Simulation summary

Task: estimate the r2SCAN+rVV10 result for the reaction Ta(NMe2)5 → Ta(NMe2)4* + NMe2* (Ta(NMe2)5 = pentakis(dimethylamido)tantalum) at a full inhibitor layer of (dimethylamino)trimethylsilane (bound by SiMe3(NMe2) → SiC5H14N* + ½ H2; 2.0 per nm²), less one molecule per cell, on clean W(110) surface (1.48 nm² supercell).
Answer: Bader charge of the reacting W atom at the transition state 0.33 e, Bader charge of the reacting Ta atom at the transition state 2.54 e and Bader charge of the reacting N atom at the transition state -1.17 e